Simulation summary

Formula, Space group, System, Functional, Remark, Result
MgZrZn, "P4/nmm, #129", under biaxial strain of +2.4% in the (001) plane, DFT (PBEsol), -, "density of states within about 0.2 eV of the Fermi level 0.661 states/eV per atom; mean in-plane stress, positive in tension 1.303 GPa"
RuPt2Li, "P4/mmm, #123", -, HISS, -, density of states within about 0.2 eV of the Fermi level 0.550 states/eV per atom; mean Fermi velocity 5.288 10⁵ m/s
TaTiSi2, "Pmn2_1, #31", -, LAK, -, density of states within about 0.2 eV of the Fermi level 0.463 states/eV per atom
CuTa2Sb3, "P-4m2, #115", -, MN12-L, -, density of states within about 0.2 eV of the Fermi level 0.543 states/eV per atom
Fe6SnSi, "P4/mmm, #123", -, AM05, -, density of states within about 0.2 eV of the Fermi level 0.795 states/eV per atom; spin polarisation near the Fermi level -30.59 %; largest spin moment on one atom 2.613 μB
Ba2Zn3Ga, "Pmm2, #25", -, HSE06 hybrid DFT, -, density of states within about 0.2 eV of the Fermi level 0.667 states/eV per atom
CsCl-type RhIn, -, under biaxial strain of +1.6% in the (110) plane, r2SCAN meta-GGA, -, "density of states within about 0.2 eV of the Fermi level 0.535 states/eV per atom; mean Fermi velocity 4.371 10⁵ m/s; energy relative to the unstrained cell 5.736 meV/atom; mean in-plane stress, positive in tension 3.340 GPa"
Pd4Ga, "Cmmm, #65", in the unit cell of Pd4Si, r2SCAN+rVV10, -, density of states within about 0.2 eV of the Fermi level 0.470 states/eV per atom
Mg2PtAg, "Pmmm, #47", -, optB88-vdW, -, density of states within about 0.2 eV of the Fermi level 0.304 states/eV per atom; mean Fermi velocity 9.211 10⁵ m/s
Hf2TiN2, "R-3m, #166", +2.25% shear deformation between [0001] and [1-100], BEEF-vdW, "doubtful: the average over energy may be far from the value at the Fermi level itself, and can even change the other way", density of states within about 0.2 eV of the Fermi level 0.490 states/eV per atom
Mn5Co, "P-62m, #189", -, LAK, -, density of states within about 0.2 eV of the Fermi level 1.173 states/eV per atom
Nb5V2, "R-3m, #166", -, DFT (PBEsol), -, density of states within about 0.2 eV of the Fermi level 1.504 states/eV per atom
Ba2IrZnO6, Fm-3m, at 6 GPa, PBEsol+SOC, not the ground state, density of states within about 0.2 eV of the Fermi level 0.635 states/eV per atom; largest spin moment on one atom 0.002 μB
TiCuZnAl, "F-43m, #216", in the unit cell of TiPdZnAl, r2SCAN meta-GGA, -, "density of states within about 0.2 eV of the Fermi level 0.489 states/eV per atom; mean Fermi velocity 3.658 10⁵ m/s; Drude plasma energy (mean over directions) 3.842 eV; resistivity times mean free path, ρλ (mean over directions) 15.60 10⁻¹⁶ Ω m²"
Ti2VPd, "P4_2/mmc, #131", -, r2SCAN meta-GGA, -, density of states within about 0.2 eV of the Fermi level 0.958 states/eV per atom
Ta3S2, "I4/mmm, #139", in the unit cell of V3S2, optB86b-vdW, -, density of states within about 0.2 eV of the Fermi level 0.500 states/eV per atom
Ti3Ru, "Immm, #71", -, r2SCAN meta-GGA, -, "density of states within about 0.2 eV of the Fermi level 1.006 states/eV per atom; mean Fermi velocity 2.735 10⁵ m/s; Drude plasma energy (mean over directions) 4.028 eV; resistivity times mean free path, ρλ (mean over directions) 9.930 10⁻¹⁶ Ω m²"
gamma′-TaCo3, -, under biaxial strain of +1.6% in the (111) plane, DFT (PBEsol), -, "density of states within about 0.2 eV of the Fermi level 1.023 states/eV per atom; mean Fermi velocity 2.456 10⁵ m/s; energy relative to the unstrained cell 10.55 meV/atom; mean in-plane stress, positive in tension 8.742 GPa"
IrPtCu2Al4, "Cmm2, #35", -, r2SCAN meta-GGA, -, density of states within about 0.2 eV of the Fermi level 0.261 states/eV per atom
ZrIn2Ga, "I4/mmm, #139", under an applied pressure of 1.5 GPa, DFT-LDA, -, density of states within about 0.2 eV of the Fermi level 0.287 states/eV per atom; mean Fermi velocity 7.409 10⁵ m/s
Ti2RuAgAl2, "P-6m2, #187", -, HSE06 hybrid DFT, -, density of states within about 0.2 eV of the Fermi level 0.383 states/eV per atom
RuNiZn2, P4/mmm, on the lattice of FeNiZn2, r2SCAN+rVV10, -, density of states within about 0.2 eV of the Fermi level 0.805 states/eV per atom; mean Fermi velocity 3.869 10⁵ m/s
HfMoS3Te, P3m1, on the lattice of TiMoS3Te, mBEEF, -, density of states within about 0.2 eV of the Fermi level 0.290 states/eV per atom
CsVTe3, "C222_1, #20", in the unit cell of CsVSe3, DFT-LDA, -, density of states within about 0.2 eV of the Fermi level 0.298 states/eV per atom
Al5P3BiSb, "R3m, #160", +3.6% shear deformation between [1-100] and [0001], r2SCAN+rVV10, -, density of states within about 0.2 eV of the Fermi level 0.054 states/eV per atom
HfZrTa2Si2, "Fmm2, #42", -, r2SCAN+SOC, -, density of states within about 0.2 eV of the Fermi level 0.535 states/eV per atom
PtPd2, "Cmcm, #63", "ε_[001] = -1.5%, uniaxial", DFT (PBEsol), -, "density of states within about 0.2 eV of the Fermi level 1.892 states/eV per atom; energy relative to the unstrained cell 0.916 meV/atom; uniaxial stress, positive in tension -1.534 GPa"
NbPd2Al, "P4/mmm, #123", -, HSE06 hybrid DFT, -, density of states within about 0.2 eV of the Fermi level 0.484 states/eV per atom; mean Fermi velocity 5.650 10⁵ m/s; shear modulus (Hill average) 73.59 GPa; Young's modulus (Hill average) 195.4 GPa; elastic constant C11 273.7 GPa; elastic constant C12 121.3 GPa
Sc6Ga2C, "Fm-3m, #225", in the unit cell of Sc6Ga2O, SCAN+rVV10, "doubtful: the average over energy may be far from the value at the Fermi level itself, and can even change the other way", density of states within about 0.2 eV of the Fermi level 0.791 states/eV per atom
ScCo3B2, "P6/mmm, #191", -, WC, -, density of states within about 0.2 eV of the Fermi level 0.531 states/eV per atom
PdPtGe, "P4/nmm, #129", -, MS-PBEl, -, density of states within about 0.2 eV of the Fermi level 0.153 states/eV per atom
Pt2PdAl, "Fmmm, #69", -, DFT-LDA, -, density of states within about 0.2 eV of the Fermi level 0.540 states/eV per atom